At the r2SCAN+rVV10 level, Ba2Ag4Sb3As (P-4m2) shows an elastic modulus c11 of 84.7 GPa, an elastic modulus c12 of 42.2 GPa, an elastic modulus c13 of 55.1 GPa, an elastic modulus c33 of 79.7 GPa, an elastic modulus c44 of 25.9 GPa and an elastic modulus c66 of 19.8 GPa.
According to r2SCAN+rVV10, SrLa3As4 (P2/c) has a plasma frequency ωp of 2.47 eV, a vF,rms of 2.98 ×10⁵ m/s, a product of resistivity and mean free path of 25.6 ×10⁻¹⁶ Ω m², a smallest intraband plasma frequency of 2.35 eV, a Drude plasma energy (maximum over directions) of 2.61 eV and a resistivity–mean free path product along the best axis of 23.9 ×10⁻¹⁶ Ω m².
According to DFT-r2SCAN, Ru2Rh4Pd (R-3m) has a DOS at the Fermi level of 1.00 per eV per atom.
According to r2SCAN+rVV10, Na3Sm2TbTe6 (C2/m) (remark: 4f levels left out) has a computed band gap of 1.39 eV.